Calculated properties

| Compound | Functional | Energy relative to the initial configuration [eV] |
|---|---|---|
| Si: silicon with 3 N added, in charge state −1, structure 143db7 | PBEsol | -0.01 |